crystal & symmetry & case & method & remark & result \\
\hline
elementary step Al(C$_2$H$_5$)I$_2$* + * → Al(C$_2$H$_5$)I* + I* on θ-CuAl$_2$(001) with Al termination & - & - & harmonic transition-state theory on r²SCAN+rVV10//rev-vdW-DF2 & the same calculation in rev-vdW-DF2 missed its lab check on barriers & log10 of the forward rate constant in s⁻¹ (200 °C) 10.6; log10 of the forward rate constant in s⁻¹ (300 °C) 11.0; log10 of the forward rate constant in s⁻¹ (400 °C) 11.2; log10 of the backward rate constant in s⁻¹ (300 °C, per site at unit coverages) 10.1; log10 of the reaction probability per collision from the gas (300 °C) 0.0 \\
gas-phase ion-pair formation e⁻ + Hf(MeCp)(NMe2)2 → Hf(MeCp)(NMe2)⁺ (rearranged) + NMe2⁻ + e⁻ & - & - & ωB97M-V//ωB97X-D3(BJ) & not checked against measurements & thermochemical threshold energy at 0 K 8.87 eV \\
clean RuAl(110) & - & C atom (bonded to 2 C and O, and to Ru of the surface; one of 2 alike) of intact adsorbed acetylacetone (enol), coverage 1.00 × 10¹⁴ cm⁻² & r²SCAN+rVV10 & - & shortest bond length C-C 1.43 Å; longest bond length C-C 1.50 Å; bond length C-O 1.45 Å; bond length C-Ru (to the surface) 2.16 Å; height above the adsorbate-free surface's top heavy atom 2.0 Å \\
monoclinic HfO$_2$(001) ALD starting surface with 7.6 bridging hydroxyls (OH) per nm² & - & reaction O-H* + Ti(OiPr)4 → O-Ti(OiPr)3* + iPrOH (first ligand exchange), 1.06 nm² surface cell & HSE06-D3(BJ)//r²SCAN+rVV10 & r2SCAN+rVV10 missed its lab check on barriers; a lower path may exist; crowded by its periodic images & activation barrier (from the adsorbed state) 0.48 eV; transition-state energy (relative to the separated reactants) -2.18 eV; reverse barrier (from the adsorbed products) 0.60 eV \\
CH$_3$C(C)NC(CH$_3$)NC(CH$_2$)CH$_2$(a) → CH$_3$C(N)NC(CH$_2$)CH$_2$(a) + CH$_3$CC(a) on the copper (111) surface & - & - & rev-vdW-DF2 & not checked against measurements & reaction energy (each species adsorbed separately) 0.26 eV \\
SiH$_2$F(SiH$_3$) + H$_2$O$_2$ reaction yielding SiH$_2$F(OSiH$_3$) + H$_2$O in water & - & undissociated species, c = 1 mol/L, pure H2O as implicit solvent only & r²SCAN-D4/SMD//B3LYP-D4 & checked against only a few measurements & Gibbs energy of reaction at 25 °C -524.1 kJ/mol \\
clean InP(110) & - & Cl atom (in ClMoO2; bonded to Mo) of the adsorbed product of the step MoO2Cl2 → MoO2Cl* + Cl*, coverage 0.68 × 10¹⁴ cm⁻² & r²SCAN on r²SCAN+rVV10 geometries & the product may have lower forms & Bader charge of Cl (ground state) -0.45 e \\
reaction NHBr$_2$(g) → NHBr(g) + Br(g) & - & - & r²SCAN-D4//ωB97X-D3(BJ) & not checked against measurements & bond dissociation energy at 0 K 1.53 eV \\
low-density amorphous InGaZnO$_4$ (5.24 g/cm³) & - & O atom (bonded to 1 In, 1 Ga and 1 Zn; 2.64 Å from the defect) at interstitial H (charge -1; as a hydroxyl; nearest metals Ga at 2.4 Å, Zn at 2.8 Å, In at 2.9 Å, Ga at 3.0 Å and Ga at 3.2 Å) & r2SCAN meta-GGA & not checked against measurements; a learned potential made the glass; it may ionize in a larger cell; metals trap two of the electrons, and in HSE06 such forms are almost never as stable as charge +1; includes a lasting rearrangement of the glass; without the cell's charged background, about 0.2 eV higher per unit of positive charge; with the core hole its sign may differ & initial-state O 1s binding-energy shift (relative to its element's mean in the defect-free film) -0.62 eV; initial-state O 1s binding-energy shift (relative to the same atom without the defect) -0.05 eV \\
aqueous reaction H3PO4 + Hf(OH)3(NHHf(OH)3) → P(O)(OH)2(OHf(OH)3) + Hf(OH)3(NH2) & - & undissociated species, c = 1 mol/L, pure H2O as implicit solvent only & LC-ωPBE-D3(BJ)/SMD//B3LYP-D4 & checked against only a few measurements & Gibbs energy of reaction at 25 °C -87.2 kJ/mol \\
amorphous In-Ga-Zn-O (In:Ga:Zn = 2:1:3) & - & O atom (bonded to 2 In and 1 Ga; 3.80 Å from the defect) at an O vacancy (charge +2; the missing O was bonded to 1 In, 1 Ga and 2 Zn; nearest metals Zn at 2.1 Å, Zn at 2.2 Å, In at 2.4 Å, Ga at 2.5 Å and In at 3.0 Å) & LAK on r²SCAN geometries & such values missed their lab check; a learned potential made the glass & quadrupole coupling C_Q of ¹⁷O 4.62 MHz \\
F⁻ attack on a Ge(OH)$_3$-OGeH$_3$ cluster representing GeO$_2$ with Ge–O bond rupture in aqueous medium & - & 3 extra explicit H2O, [etchant] = 1 M, associative alternative to the lowest pathway found & LC-ωPBE-D3(BJ)/SMD//B3LYP-D4 & this method missed its lab check & Gibbs energy barrier at 25 °C (largest rise from the reactants or any minimum reached first) 81.5 kJ/mol \\
GaN in the NaCl (B1) structure containing 2.08% lithium and 4.17% zirconium on the metal sites & - & unstressed, disorder represented by a single Ga$_{45}$Zr$_2$LiN$_{48}$ quasirandom cell & r²SCAN+rVV10 & not checked against measurements & lattice constant a 4.234 Å \\
amorphous In2O3 & - & O atom (bonded to 4 In; 3.92 Å from the defect) at interstitial H (charge -1; as H on metal; nearest metals In at 1.8 Å, In at 2.0 Å, In at 2.2 Å, In at 3.0 Å and In at 3.4 Å) & r2SCAN meta-GGA & such values missed their lab check; a learned potential made the glass; usually not the lowest form at this charge; includes a lasting rearrangement of the glass & quadrupole coupling C_Q of ¹⁷O -2.82 MHz; field-gradient asymmetry η 0.62 \\
the gas-phase oxidative addition Mo(C6H6)(CO)2 + NH3 → MoH(C6H6)(NH2)(CO)2 & - & - & ωB97X-D3(BJ) & - & N-H distance (broken bond, in the product) 3.61 Å; N-H Mayer bond order (broken bond, in the product) 0.00; Mo-N distance (new bond in the product) 2.13 Å; Mo-N Mayer bond order (new bond in the product) 1.00; Mo-H distance (new bond in the product) 1.71 Å; Mo-H Mayer bond order (new bond in the product) 0.81 \\
gas-phase cleavage of the parent ion GaF$_3$⁺ into the fragment ion GaF$_2$⁺ and atomic F & - & - & ωB97M-V//ωB97X-D3(BJ) & not checked against measurements; unsure, as CCSD(T) disagrees & dissociation energy at 0 K 0.51 eV \\
gaseous CdI & - & name: cadmium monoiodide & ωB97M-V without VV10//ωB97X-D3(BJ) & - & dipole moment 2.96 D \\
reaction [Ga(H$_2$O)$_6$]³⁺ + S$_2$O$_3$²⁻ ⇌ [Ga(S$_2$O$_3$)(H$_2$O)$_5$]⁺ + H$_2$O in aqueous solution & - & ligand, in any protonation state: thiosulfate & PBE0-D3(BJ)/SMD//B3LYP-D4 with no outer waters & the same calculation in ωB97M-V/SMD missed its lab check; the method's mean absolute error on like measurements is 8.8 log units & log10 of the binding constant at 25 °C 18.7 \\
diamond cubic Si & Fd-3m & interstitial C, charge -1, spin 1/2, about Cs symmetry, nucleus: Si with 1 C at 1.76 Å and 2 Si at 2.28 Å, with the most spin & HSE06 hybrid DFT & - & net spin on the atom (in its Voronoi cell) 0.387 electrons; net s spin on the atom (in its PAW sphere) 0.016 electrons; net p spin on the atom (in its PAW sphere) 0.128 electrons; net d spin on the atom (in its PAW sphere) 0.002 electrons \\
thermal ALD of TaN on N-terminated ε-TaN(10-11) from TaCl5, then (CH3)2NNH2 & - & doses: 10 Pa for 2 s then 100 Pa for 10 s, with 5 s purges & a mean-field microkinetic model on RPBE//rev-vdW-DF2 (worse than guessing on published processes) & this model missed its lab check; the model lacks some of a nitride's states, so a lack of growth may be false; saturation is unsure, as dense layers rebuild the surface; no growth of TaN, with solid C favoured; that may be false, as this functional puts deposition too far uphill & net N growth per cycle (200 °C) 0.00 atoms/nm²; net Ta growth per cycle (200 °C) 0.00 atoms/nm² \\
gas-phase electron-impact dissociative ionization e + AlCl3(AsH3) → AlCl2(AsH3)⁺ + Cl + 2e & - & - & r²SCAN-D4//ωB97X-D3(BJ) & not checked against measurements & thermochemical threshold energy at 0 K 11.50 eV \\
amorphous In-Ga-Zn-O (In:Ga:Zn = 10:1:1) & - & O atom (bonded to 2 In and 1 Ga; 3.83 Å from the defect) at interstitial H (charge -1; as H on metal; nearest metals In at 1.9 Å, In at 2.3 Å, In at 2.9 Å, Ga at 3.1 Å and Ga at 3.4 Å) & r2SCAN meta-GGA & such values missed their lab check; a learned potential made the glass; usually not the lowest form at this charge & quadrupole coupling C_Q of ¹⁷O 5.92 MHz; field-gradient asymmetry η 0.20 \\
the gas-phase dissociative electron attachment e⁻ + VO(NH2)2 → VO(NH2)⁻ + NH2 & - & - & r²SCAN-D4//ωB97X-D3(BJ) & not checked against measurements & thermochemical threshold energy at 0 K 2.93 eV \\
gaseous tris(dimethylamido)gallium (Ga(NMe2)3) & - & C atom (bonded to 3 H and N; one of 6 alike), free molecule & RPBE ΔSCF on r²SCAN+rVV10 geometries & its lab check passed, but lacked some of these elements & core-level C 1s binding energy (from the vacuum level, calibrated to one measured line) 290.96 eV; core-level C 1s binding-energy shift (relative to C bonded to 4 H in gaseous CH4) 0.12 eV \\